Calculated properties

- Sr2RuGaN in P4/mmm, neutral nitrogen-on-gallium antisite defect, 30-atom supercell, elemental reference states: DFT-HSE06 (remark: doubtful: it includes the strain energy of another functional's geometry) formation enthalpy 2.1 eV
- Y5CN4 in R-3m, neutral Y vacancy (site 1 of 3), 30-atom cell, from the pure elements: DFT-PBEsol formation enthalpy 8.6 eV
- ordered LaRh2Ge1.5Si0.5 in P-4m2, neutral missing lanthanum atom, 30-atom supercell, elemental reference states: DFT-r2SCAN formation enthalpy 4.5 eV
- In6PAs2Sb3 in Cm, neutral arsenic self-interstitial, 24-atom supercell, elemental reference states: BEEF-vdW (remark: doubtful: it includes the strain energy of another functional's geometry) formation enthalpy 2.3 eV
- Nb2Co2GaBi in I-42d, neutral missing gallium atom, 24-atom supercell, elemental reference states: DFT-r2SCAN formation enthalpy 5.2 eV
- Nb8Pd in I4/mmm, neutral missing niobium atom (8-fold site), 27-atom simulation cell, Pd-rich chemical potentials: DFT-r2SCAN formation enthalpy 2.8 eV
- Au2SnSb2 in R-3m, neutral copper at an interstitial site, 35-atom supercell, elemental reference states: DFT-HSE06 (remark: doubtful: it includes the strain energy of another functional's geometry) formation enthalpy 0.3 eV
- Sc2FeSiSn in C2/m, neutral iron-on-silicon antisite defect, 30-atom supercell, elemental reference states: DFT-r2SCAN (remark: doubtful: it includes the strain energy of another functional's geometry) formation enthalpy 1.5 eV
- NbMo3C2N2 in P-6m2, neutral missing carbon atom, 32-atom supercell, elemental reference states: r2SCAN+D3(BJ) formation enthalpy 1.9 eV
- Ta4IrCo in P4/mcc, neutral Co-on-Ir antisite, 24-atom cell, from the pure elements: DFT-PBEsol formation enthalpy 0.3 eV
- Ta5VC3 in P3m1, neutral missing vanadium atom, 36-atom supercell, elemental reference states: PET-MAD-S 1.6 (machine-learned potential) formation enthalpy 4.7 eV
- CuInHf2O6 in R3, neutral indium-on-hafnium antisite defect (site 1 of 2), 40-atom supercell, elemental reference states: r2SCAN+D3(BJ) (remark: doubtful) formation enthalpy 5.7 eV
- NbW6Mo in P4/mmm, neutral missing tungsten atom (site 2 of 3), 32-atom supercell, elemental reference states: DFT-r2SCAN formation enthalpy 4.8 eV
- CuI2O6 in P21/m, neutral copper self-interstitial, 36-atom supercell, elemental reference states: rVV10 formation enthalpy 0.3 eV
- W3Se2Te4 in P-6m2, neutral W vacancy (next to 6 Se), 36-atom cell, from the pure elements: DFT-r2SCAN (remark: doubtful: it includes the strain energy of another functional's geometry) formation enthalpy 4.5 eV
- Au6Cu2Ga in C2/m, neutral gold-on-copper antisite defect, 36-atom supercell, elemental reference states: DFT-HSE06 (remark: doubtful: it includes the strain energy of another functional's geometry) formation enthalpy 0.4 eV